Computed values

Ba3CuIrO6 in C2/c, No. 15 was studied in r²SCAN, where its calculated band gap equals 0.40 eV. Ta3Nb4B5C3 in Imm2 was studied in PBE, where its volume equals 11.1 Å³ per atom.